crystal & space group & functional & remark & magnetic moment per atom [μB per atom] \\
\hline
Sc2CoCuSn2 & Pmc2_1 & DFT (r2SCAN) & - & 0.00 \\
Cu16Cd7NiSn8S32 & Fmm2 & r2SCANh & the magnetic order is undecided & 0.03 \\
Lu6In5CrO18 & Cm & r2SCANh & the magnetic order is undecided & 0.10 \\
AcAu4Zn6 & P-6m2 & DFT (r2SCAN) & - & 0.00 \\
La2Ti2O7 & P21 & r2SCAN+rVV10 & - & 0.00 \\
Al2CS & P-4m2 & r2SCAN+rVV10 & - & 0.00 \\
In2AlP3 & Imm2 & hybrid DFT (HSE06) & - & 0.00 \\
Hg7Cd24TcTe32 & P-43m & r2SCAN+rVV10 & - & 0.00 \\
chalcopyrite ZnGeSb2 & - & HSEsol & - & 0.00 \\
YAl7N8 & Cm & hybrid DFT (HSE06) & - & 0.00 \\
In15GaTe8Se16 & Cm & HSEsol & - & 0.00 \\
BaIn2Se4 & Fddd & hybrid DFT (HSE06) & - & 0.00 \\
LiRh2Si2 & P4/mbm & DFT (r2SCAN) & - & 0.00 \\
KBiP2S6 & P2_1 & r2SCAN+rVV10 & - & 0.00 \\
delafossite AuAlO2 & R-3m & DFT (r2SCAN) & - & 0.00 \\
Ag8In7ZrTe8Se8 & C2 & r2SCAN+rVV10 & the magnetic order is undecided & 0.03 \\